## orthorhombic RaKPS4 (space group Pnma, #62)
r2SCAN+rVV10 results
Vzz(P): 0.75 ×10²¹ V/m²
quadrupole asymmetry parameter for phosphorus: 0.28

## triclinic C11H13ClN2O (space group P-1, #2)
r2SCAN+rVV10 results
Vzz(O): 15.2 ×10²¹ V/m²
quadrupole asymmetry parameter for oxygen: 0.64
O quadrupolar coupling constant CQ (absolute value): 9.42 MHz
highest pure quadrupole resonance frequency of oxygen: 2.65 MHz
Vzz(Cl): 5.12 ×10²¹ V/m²
quadrupole asymmetry parameter for chlorine: 0.34